First-principles data

At the optB88-vdW level, tetragonal LiCrNbO4 in P4322, no. 95 shows a magnetic moment of 0.52 μB per atom. According to MACE-MPA-0 (machine-learned potential), rhombohedral ScMnNi4In2 in R-3m, no. 166 ((0001) plane strained biaxially by -0.75%) has a mean atomic volume of 14.6 Å³ per atom. According to PBE+D3(BJ), monoclinic AlIn3N2As2 in Pm, no. 6 (uniaxial strain ε = -0.75% along [100]) has a computed bandgap of 0.00 eV. According to GGA-PBEsol, TiHfCN in P4/mmm (+0.75% biaxial strain in the (001) plane) has a computed bandgap of 0.00 eV. According to HSE06@PBE, monoclinic Y2TaNbO8 in P2, no. 3 (uniaxial strain ε = +3% along [010]) has a computed minimum direct energy gap of 5.907 eV. According to r²SCAN, rhombohedral LaScB2O6 in R-3, no. 148 (uniaxial strain ε = -0.75% along [11-20]) has an average lateral strain of 0.299 %. At the GGA-PBE level, orthorhombic WAg in Pmma, no. 51 shows a mean atomic volume of 16.7 Å³ per atom. According to GGA-PBEsol, monoclinic NbVO5 in Cm, no. 8 (ε_biax = +1.6% in the (001) plane, all other strains zero) (remark: without LO-TO splitting) has an ω_max(Γ) of 951 cm^-1.